Formula, Case, Functional, Remark, Quadrupole coupling C_Q of ¹⁷O [MHz]
a-InGaZnO₄ cooled at a rate of 3 × 10¹² K/s, "O atom (bonded to 3 In and 1 Zn at 2.05 to 2.15 Å), melt-quench model no. 8, without defects", r2SCAN with semicore states, such values missed their lab check; a learned potential made the glass, -2.70